DFT results

Formula, System, Theory, Remark, Ionization potential (IP) [eV]
In8Te4Se3S, "sheet, +0.75% biaxial strain in its plane", PBE0@PBE, doubtful, 6.09
SnPt2Se6, two-dimensional (2D) nanosheet, DFT (LDA), -, 5.57
ordered Sn0.5Ge0.5O2, "two-dimensional (2D) nanosheet, εxx = +1.6%, other strain components zero, x ∥ shortest lattice vector", DFT-HSE06, -, 9.62
WSeTe, two-dimensional (2D) nanosheet, DFT (LDA), doubtful, 4.88
PtSSe, two-dimensional (2D) nanosheet, DFT-r2SCAN, doubtful, 6.62
ordered Sn0.5Ge0.5Te, "two-dimensional (2D) nanosheet, +4% equibiaxial in-plane strain", DFT-PBEsol, doubtful, 4.47
ordered Sn0.5Ge0.5Bi2Te4, two-dimensional (2D) nanosheet, DFT-PBE, -, 4.05
BiSbSe3, "two-dimensional (2D) nanosheet, +2.4% equibiaxial in-plane strain", DFT (LDA), doubtful, 6.05
ordered Sn0.75Ge0.25S0.25Se1.75, two-dimensional (2D) nanosheet, PBE+D3(BJ), doubtful, 6.06
ordered W0.5Mo0.5SSe, "two-dimensional (2D) nanosheet, uniaxial strain εxx = +1.6%, x ∥ shortest lattice vector", DFT-PBE, -, 5.50
InS, "two-dimensional (2D) nanosheet, uniaxial strain of +1.6% in the sheet plane, transverse to the shortest primitive vector, no Poisson relaxation", PBEsol+D3(BJ), -, 6.20
CuTe2Cl, two-dimensional (2D) nanosheet, DFT-HSE06, -, 5.85
WS2, two-dimensional (2D) nanosheet, DFT-PBEsol, -, 5.70
PbSnO2, "two-dimensional (2D) nanosheet, uniaxial strain εxx = -1.5%, x ∥ shortest lattice vector", DFT-PBEsol, doubtful, 5.73
Bi2OSe2, "two-dimensional (2D) nanosheet, same cell size and shape as Bi2OS2", PBE+D3(BJ), -, 5.34
Hf2SSe3, sheet, PBE+SOC, -, 5.38
MgI2, "two-dimensional (2D) nanosheet, +1.6% in-plane uniaxial strain perpendicular to the shortest lattice vector", MS2, -, 6.74
InGaTe3, two-dimensional (2D) nanosheet, HSE03, doubtful, 5.73
PbPS3, "two-dimensional (2D) nanosheet, +1% equibiaxial in-plane strain", DFT-HSE06, -, 6.69
WSSe, "sheet, +3% uniaxial strain in its plane, at right angles to a shortest lattice vector, other dimensions held", DFT-PBEsol, -, 5.44
AgP2BiSe6, "two-dimensional (2D) nanosheet, +3% equibiaxial in-plane strain", revPBE+D3(BJ), -, 5.62
BiSb3Se2Te4, "two-dimensional (2D) nanosheet, +1% equibiaxial in-plane strain", HSE06@PBE, -, 5.42
PtSe2, "sheet, +4.8% biaxial strain in its plane", revPBE, -, 5.66
ordered W0.5Mo0.5S1.5Se0.5, two-dimensional (2D) nanosheet, DFT-r2SCAN, doubtful, 6.05
AuBr, "sheet, -1% biaxial strain in its plane", DFT-r2SCAN, -, 5.56
ZrSe2, two-dimensional (2D) nanosheet, DFT-PBE, -, 5.69
YSbTe2Se, sheet, DFT-PBE, doubtful, 5.97
ZrPtS2Se2, "two-dimensional (2D) nanosheet, +3% in-plane uniaxial strain perpendicular to the shortest lattice vector", revPBE, doubtful, 5.30
MoSe2, "two-dimensional (2D) nanosheet, -2% equibiaxial in-plane strain", DFT-PBEsol, -, 5.27
InGaSe2, sheet, PBE+D3(BJ), -, 5.57
Bi3SbS3Te3, "sheet, +2% biaxial strain in its plane", DFT-PBE, doubtful, 5.78
GaS, "two-dimensional (2D) nanosheet, +1.2% equibiaxial in-plane strain", DFT (LDA), -, 6.23